Mg3Cd2ZnO6 [C2/m] was studied in AM05, where its hole mass (harmonic mean over directions) equals 1.473 m_e.
Within revPBE+D3, the (010) GeSi2N4 surface [P2_1/m] (film 7.4 angstroms in thickness) is found to have an ionization energy of 5.60 eV.
Within hybrid DFT (HSE06), the (110) surface of YScN2 [P4/mmm] (4.7 Å film) is found to have a calculated smallest direct gap of 1.412 eV.
Within DFT (PBEsol), v_Mg⁰ in ordered Mg0.5Zn0.5Te [P3m1] (36-atom host supercell) is found to have a mean outward shift of the defect site's first shell of neighbours of -0.301 Å and a largest shift of a host atom of 0.344 Å.
Within DFT (PBE), Na2CoSnO4 (sodium cobalt tin oxide) [C2/m] is found to have a largest spin moment on one atom of 2.491 μB.
Within DFT (r2SCAN), Mn3Co3S2O4 [C2/m] is found to have a density of states within about 0.4 eV of the Fermi level of 0.572 states/eV per atom, a spin polarisation near the Fermi level of -11.88 % and a largest spin moment on one atom of 3.435 μB.
Within DFT (r2SCAN), the (010) ordered Sc0.8In0.2N surface [Immm] (film 4.5 angstroms in thickness) is found to have a surface energy of 1.21 J/m².
Within DFT (PBE), ordered Mg0.5Zn0.5O [P3m1] is found to have a calculated band gap of 1.75 eV. Experimentally, Mg0.5Zn0.5O (alloy) has a band gap of 4.5 eV (film).
Within DFT (PBEsol), Ti4InAlC2 (titanium indium aluminum carbide) [P-6m2] is found to have a lattice constant a of 3.074 Å and a lattice constant c of 13.82 Å.
Within PET-OMat-S (machine-learned potential), the (100) ordered In0.75Ga0.25Te surface [I-42m] (film 8.2 angstroms in thickness) is found to have a surface energy of 0.10 J/m².
Within AM05, the (10-11) surface of Sb3In2 [P-3m1] (7.1 Å film) (remark: doubtful: it includes the strain energy of another functional's geometry) is found to have a surface energy of 0.30 J/m².
Within DFT (r2SCAN), Si_P (4-fold site) in AlB2P2As [Cm] (+3% biaxial strain in the (10-10) plane (indexed on the ordered cell), 1 in 8) is found to have a density of states within about 0.4 eV of the Fermi level of 0.160 states/eV per atom.